Computed values

Within PET-MAD-S 1.6 (machine-learned potential), MgPdAuZn5 in C2/m is found to have a bulk modulus B of 86 GPa.
Within PBEsol, rhombohedral Bi2AuRb2Cs3 in R-3m is found to have a bulk modulus B of 14 GPa.